* Cu3Au-type MnPt3, neutral manganese vacancy defect (Vac_Mn), 32-atom cell: DFT-PBE mean outward NN displacement Δr around the defect -0.027 Å, largest atomic shift in the host crystal 0.027 Å
* MoPb2 (0001) surface (P6222), 10.1 Å film: DFT (LDA) electron work function 3.99 eV